First-principles data

Formula  Space group  Functional  Magnetic moment [μB per atom]
La6FeBr10  P41  r2SCAN+rVV10  0.00
TiW2  P-3m1  DFT-r2SCAN  0.00
Ac3Al2CrO9  P-3m1  r2SCAN+U  0.00
α-AgNpO2(SeO3)  -  DFT-r2SCAN  0.00
Ni3Cu2Al  P-3m1  DFT-r2SCAN  0.09
CuPtF6  Cc  r2SCAN+U  0.12
Gd5V2O12  C2  r2SCAN+U  0.42
FeCo2Pd6  C2/m  DFT-r2SCAN  1.02
Co2Te3O7(SeO3)  Pnma  r2SCAN+U  0.00
RbCuMnBr6  C2  r2SCAN+U+rVV10  0.00
K2MgMnCl6  R-3m  r2SCAN+U+rVV10  0.00
Ba2YCu3O6F  Pmmm  r2SCAN+U  0.00